First-principles data

At the rev-vdW-DF2//r2SCAN+rVV10 level, the reaction O-SiMe3* + OH → O-SiMe2(CH2)* + H2O (hydrogen abstraction by a radical; following O-H* + SiMe3(NMe2) → O-SiMe3* + HNMe2; the grafted Si is bonded to one O of the surface) on α-cristobalite SiO2(101) with 4.9 Q3 silanols (single Si-OH) per nm² (1.63 nm² cell) (remark: not checked against measurements; no saddle was found) shows an overall activation energy, largest rise from any state to a later one, with desorption included of 0.11 eV.
According to RPBE//r2SCAN+rVV10, the etch step (*Si)2(*SiF)Si• + PF5(g) → (*Si)2(*SiF)SiF + PF4(g) (the dangling bond taking F from PF5) on Si(100)-(2×1), with one F on each dimer atom (1.18 nm² cell) (remark: r2SCAN+rVV10 missed its lab check on barriers; includes a rearrangement after desorption; its electronic state is in doubt; semilocal DFT tends to lower or remove radicals' barriers; the path was followed in a higher electronic state) has an overall energy barrier, desorption included (largest energy rise from any state to any later state) of 1.11 eV.